First-principles data

Task: estimate the PET-OMat-S (machine-learned potential) result for Ti2Nb2MoNi (space group P4mm).
Answer: E_mix (ref. Ti4MoNi and Nb4MoNi, both P4/mmm) -20.04 meV atom⁻¹